Simulation summary

formula & case & method & remark & log10 of the net turnover frequency in s⁻¹ at 250 °C, neglecting competing reactions & log10 of the net turnover frequency in s⁻¹ at 400 °C, neglecting competing reactions & log10 of the net turnover frequency in s⁻¹ at 550 °C, neglecting competing reactions \\
\hline
bare TiN(100) & reaction TiI4 → TiI3* + I* at a full inhibitor layer of butanethiol (bound by BuSH → C4H9S* + ½ H2; 5.6 per nm²), less one molecule per cell,, 1.78 nm² cell, gas at 10 Pa & transition-state theory on rev-vdW-DF2//r2SCAN+rVV10 & not checked against measurements; the inhibitors move aside, over an unknown barrier; the product can fall back, so it assumes a further step that takes 1 s; the reference layer relaxed to a lower form; with estimated vibrations & -19.3 & -18.1 & -17.2 \\